Sc2SeS2 (#71), Cl replacing S (ClS) / r²SCAN with HSE06 band edges / (+1/0) CTL above the VBM: 2.11 eV / (+1/0) CTL below the CBM: 0.02 eV
zinc-blende GaAs (F-43m), Cu on Ga's site next to Si on Ga's site / HSE06 (remark: shallow levels aren't counted) / highest stable charge state: 0 e / lowest stable net charge: -1 e
CuAu-ordered Ga2SbAs (P-4m2), Sb on Ga's site / r²SCAN+rVV10 with HSE06 band edges (remark: further charges may be stable) / no. of unpaired electrons for defect charge +2: 0.00 / no. of unpaired electrons for defect charge +1: 1 / no. of unpaired electrons for defect charge 0: 0.00
monoclinic ZrO2 (#14), defect pair of Ge replacing Zr and Sr replacing Zr (GeZr–SrZr) / r2SCAN / complex binding energy for Ge(Zr)^{0} + Sr(Zr)^{-2} → (Ge(Zr)–Sr(Zr))^{-2} (energy released on pairing): 0.64 eV / complex binding energy for Ge(Zr)^{-2} + Sr(Zr)^{-2} → (Ge(Zr)–Sr(Zr))^{-4} (energy released on pairing): -0.41 eV
tetragonal BaTiO3, Fe replacing Ti (FeTi) / r²SCAN with HSE06 band edges (remark: further charges may be stable; By its imaginary polar vibration the perfect crystal would distort at 0 K, and these numbers are for the undistorted form) / no. of unpaired electrons for defect charge +1: 3 / no. of unpaired electrons for defect charge -1: 5 / no. of unpaired electrons for defect charge -2: 4
TmRhSn (P-62m), (11-21) surface, ending in 2 Rh over 2 Tm / r2SCAN / work function Φ: 3.9 eV
high-temperature La2WO6, N replacing O (NO), at (0, 0.45, 0.54), Wyckoff 2a / r²SCAN with HSE06 band edges / no. of unpaired electrons for defect charge +3: 0.00 / no. of unpaired electrons for defect charge +2: 1 / no. of unpaired electrons for defect charge +1: 0.00 / no. of unpaired electrons for defect charge -1: 0.00
Sc6Ru7Ga16 (Fm-3m), neutral Ru vacancy, site 4a at 0 0 0, Ru-rich / r2SCAN / formation energy: 0.6 eV
Ca5Ge3O11 (#2), Ge on the Ca site (GeCa), 2i site at (0.29, 0.7, 0.0) / r²SCAN with HSE06 band edges (remark: further charges may be stable) / ZPL of the conduction-band-to-defect transition (initial charge state +1): 2.61 eV / Franck-Condon shift d_FC for capture of an electron by a center of charge +1: 1.55 eV / average phonon energy for electron capture in charge state +1: 47 meV / lower limit of the Huang-Rhys parameter for electron capture at q = +1: 33.3 / classical electron capture barrier ΔE_b (initial charge +1): 0.18 eV / peak emission energy E_em for electron capture at charge +1 (if radiative): 1.07 eV
MnGaGe (P4/nmm), Ga and Ge on each other's sites, charge: 0 / r2SCAN / energy cost of swapping two nearby atoms: 0.19 eV
Sr2InGa7 (#115), (001)-oriented surface, terminated by half a layer of Sr over Ga and 2 Ga and, on the other side, terminated by half a layer of Sr over Ga and InGa / r2SCAN / averaged surface energy E_surf: 0.96 J/m2 / tensile surface stress averaged over both faces and all in-plane directions: 1.1 N/m
BaMn2P2 (#139), (101)-oriented surface, terminated by P over Mn / r2SCAN / change in distance of the outermost P atoms from the slab midplane on relaxation: -0.11 Å